{"formula": "wurtzite-stannite Cu2MgSiSe4", "case": "Cr dopant on a Mg site", "xc": "DD-RSH-CAM", "mean phonon energy (hole capture at charge -1) [meV]": 36}